DFT results

## Sn4CuAu3 (C2/m), (100) face, 16.2 Å thick film
PBEsol results
electron work function: 4.60 eV